Simulation summary

At the r²SCAN+rVV10 level, monoclinic K₂CdSb₂ (space group C2/m) shows a DOS at EF with SOC of 0.04 per eV per atom.

According to r²SCAN+U, monoclinic Li₂UNbO₆ (space group P2₁/c) has a conduction-band effective mass of 1.50 m_0.

According to r²SCAN+rVV10, C18H28CoF6O6 (space group P-1) has a Co magnetic moment of 2.57 μB.

At the r²SCAN level, Cr12P7 (space group P-6) shows a mean atoms-in-molecules (AIM) basin volume for Cr of 10.3 Å3 and a mean atoms-in-molecules (AIM) basin volume for P of 16.8 Å3.

At the r²SCAN level, cubic BaNi₃P₃ (space group Pm3̄n) shows an unscreened plasma energy of the conduction electrons of 4.08 eV, a lowest plasmon energy of 3.25 eV, an optical transparency window width ΔE above the plasmon of 0.00 eV, a plasmonic figure of merit −ε′/ε″ at 633 nm of 1.2, a total solar absorptance of an opaque surface of 33 % and a daylight transmittance of a 10 nm film of 41 %.

According to r²SCAN+rVV10, monoclinic dilithium naphthalenedicarboxylate (space group P2₁/c) has an E_form of -0.56 eV/atom.

At the HSE06 level, hexagonal AuSc₃N₂ (space group P6₃/mmc) shows a calculated bandgap of 0.00 eV.

At the HSE06 level, monoclinic Cs₄Pu₃Si₄O₁₇ (space group C2/m) shows a calculated bandgap of 1.22 eV.